Simulation summary

MgZn$_4$O$_5$ [Cm] | PBE+D3(BJ) | effective mass of electrons 0.19 mₑ
HfZrW$_2$N$_4$O$_4$ [Cm] | BLYP | effective mass of electrons 0.66 mₑ
WMoO6 [Pm] | LDA (remark: doubtful) | effective mass of electrons 0.70 mₑ
InGaSe$_2$ [P-3m1] | r2SCAN+rVV10 | effective mass of electrons 0.13 mₑ